First-principles data

Crystal & Symmetry & Method & Result \\
\hline
CsSrGaSe3 & Cmcm & r2SCAN+rVV10 & number of electrons in occupied 5p states per Cs atom 6.0; centre of gravity of the occupied Cs 5p states with respect to the top of the valence band -7.93 eV; number of electrons in occupied 4s states per Ga atom 1.1; centre of gravity of the occupied Ga 4s states with respect to the top of the valence band -6.63 eV; number of electrons in occupied 4p states per Ga atom 1.8; number of electrons in occupied 4p states per Se atom 4.9 \\
Mn$_3$GeO$_6$ & R3, No. 146 & r2SCAN+U & mean Bader atomic volume of manganese 8.8 Å^3; mean Bader atomic volume of germanium 6.2 Å^3; mean Bader atomic volume of oxygen 11.9 Å^3 \\
RbTaCl6 & C2/c & r2SCAN+rVV10 & cohesive energy per atom with spin-orbit coupling (SOC) 3.94 eV atom⁻¹ \\
Sb$_3$O$_4$F & P2$_1$/c, No. 14 & r2SCAN & electron effective mass along [010] 1.1 m_e; m$_e$* at 12° from a 1.3 m_e; electron effective mass at 12° from c* 7.7 m_e \\
SrCoNiAs2 & I-4m2 & r2SCAN & bare Drude plasma energy 4.21 eV; lowest bare plasma energy over all polarisations 3.68 eV; lowest plasmon excitation energy 15.47 eV; −Re(ε)/Im(ε) at a wavelength of 633 nm 0.28; solar absorptance at zero transmittance 48 %; VLT (10 nm film) 49 % \\
SrAgF$_4$ & I4$_1$/a, No. 88 & HSE06 & computed bandgap 3.0 eV \\
ytterbium hexaboride (YbB$_6$) & Pm-3m, No. 221 & r2SCAN & bare plasma frequency ω$_{pl}$ 1.57 eV; root-mean-square Fermi velocity 2.14 ×10⁵ m/s; λ × ρ$_0$ 53.1 ×10⁻¹⁶ Ω m² \\
AuSbSe & Pm, No. 6 & r2SCAN & number of electrons in occupied 4p states per Se atom 4.5; centre of gravity of the occupied Se 4p states with respect to the Fermi energy -3.77 eV \\
SrAg$_3$Al$_2$ & Cmcm, No. 63 & r2SCAN & bare Drude plasma energy 3.97 eV; lowest bare plasma energy over all polarisations 3.69 eV; lowest plasmon excitation energy 8.75 eV; −Re(ε)/Im(ε) at a wavelength of 633 nm 0.36; solar absorptance at zero transmittance 38 %; VLT (10 nm film) 28 % \\
La$_3$YGe$_2$ & Immm, No. 71 & r2SCAN & compression modulus 54 GPa \\
KGdMnTe$_3$ & Cmcm, No. 63 & r2SCAN+rVV10 & electron effective mass along the c axis 2.9 m_e; effective electron mass in the a direction 3.2 m_e; electron effective mass along [010] 11 m_e \\
Ti$_3$NTe & Cmcm, No. 63 & r2SCAN & number of electrons in occupied 5p states per Te atom 4.4; centre of gravity of the occupied Te 5p states with respect to the Fermi energy -5.22 eV \\
Na$_2$AgCaBr$_5$ & Cmc2$_1$, No. 36 & r2SCAN+rVV10 & average Bader charge of Na 0.89 e; average Bader charge of Ag 0.47 e; average Bader charge of Ca 1.55 e; average Bader charge of Br -0.76 e \\
CsAcS$_2$ & R-3m, No. 166 & r2SCAN+rVV10 & mean Bader atomic volume of cesium 39.1 Å^3; mean Bader atomic volume of actinium 25.5 Å^3; mean Bader atomic volume of sulfur 36.9 Å^3 \\
Rh$_4$Pt$_3$ & Imm2, No. 44 & r2SCAN & elastic modulus c$_{44}$ 147 GPa; elastic modulus c$_{55}$ 93.1 GPa; elastic modulus c$_{66}$ 150 GPa \\
Cs2MnV2O6Br2 & Cmm2 & r2SCAN+U shifted to the HSE06 gap & n$_∞$ 1.86; clamped-ion dielectric permittivity ε(∞) 3.46; real part of the complex refractive index at 589 nm 1.91; long-wavelength birefringence 0.081; double refraction for 589 nm light 0.097; ν$_d$ 20 \\